DFT results

We ran r2SCAN meta-GGA on rubidium tetrafluoroborate (P42/nmc) and found that its E_f is -3.2 eV per atom. In the lab, RbBF4 (Pnma) shows a formation enthalpy of -1880 kJ/mol.
When FeNiSi2 (P21) is calculated with r2SCAN meta-GGA, the largest local moment is 0.50 μ_B, the net magnetization is 0.00 T, the absolute value of the spin polarization at EF is 0.0 % and the energy gain of the FM state over the most stable alternative spin configuration is -2 meV per magnetic atom.
We ran HSE06 hybrid DFT on AlNbSe4Br4 (P-1) and found that its calculated minimum direct band gap is 0.53 eV.
We ran PBEsol+DMFT at 600 K, paramagnetic on NaNiMnO4 (P-1) (double counting: following, kelvin: 600) and found that its paramagnetic bandgap Eg calculated with DMFT is 0.0 eV, its largest long-lived local moment of the paramagnet along a single axis from dynamical mean-field theory is 2.9 μ_B and its largest equal-time local moment along one axis in DMFT is 3.11 μ_B.